Simulation summary

crystal, symmetry, theory, result
monoclinic Fe3NiO5F, #14, r2SCAN+U, formation energy -1.7 eV per atom
BaMn2UO6, Fm-3m, r2SCAN+U, calculated band gap 0.0 eV
orthorhombic SnNi2Hf2, #31, DFT (r2SCAN), magnetic moment 0.0 μB per atom
Cs2TaSbO6, C2/m, DFT (r2SCAN), volume 18 Å³ per atom
monoclinic LaLuB2O6, #11, DFT (PBE), density 5.96 g/cm³; energy above competing phases 51 meV/atom; cohesive energy 6.98 eV/atom
rhombohedral ZnHfB2O6, #148, hybrid DFT (HSE06), magnetic moment 0.0 μB per atom
triclinic Pt2PdI6, #2, hybrid DFT (HSE06), calculated least direct gap 1.57 eV
rhombohedral TlCsO2, #166, mBJ, calculated excess of the least direct gap over the band gap in mBJ 0.18 eV
rhombohedral Be4Rh5Ge, #166, DFT (r2SCAN), formation energy -0.7 eV per atom
rhombohedral VAl3O6, #146, DFT (PBE), density 4.13 g/cm³; energy above competing phases 67 meV/atom; cohesive energy 6.18 eV/atom
tetragonal Be2CaGeSi, #107, DFT (PBE), density 3.38 g/cm³; energy above competing phases 36 meV/atom; cohesive energy 3.76 eV/atom; states at Fermi level 0.22 per eV per atom
RbNa2Zn3As3, P63/mcm, DFT (r2SCAN), formation energy -0.5 eV per atom